First-principles data

Q: What does DFT (PBEsol) give for lattice diffusion of Te in fcc Rh (remark: the same calculation in r2SCAN missed its lab check)?
A: The activation energy for diffusion (including any defect formation energy) is 3.51 eV.

Task: estimate the DFT (r2SCAN) result for diffusion of antimony in bulk ruthenium (remark: this method missed its lab check).
Answer: activation energy for diffusion (including any defect formation energy) 4.74 eV

Q: What does RPBE give for diffusion of F along the fcc Ir Σ5 (210)[001] symmetric tilt GB (remark: the same calculation in r2SCAN missed its lab check)?
A: The sum of migration energy along [001] and any defect formation energy is 1.29 eV, the sum of migration energy along [1-20] and any defect formation energy is 1.41 eV, the change in diffusion activation energy from bulk to boundary (direction of lowest activation energy) is -1.52 eV and the ΔQ + E_seg for the direction of lowest activation energy, with ΔQ = Qgb − Q_bulk is -2.86 eV.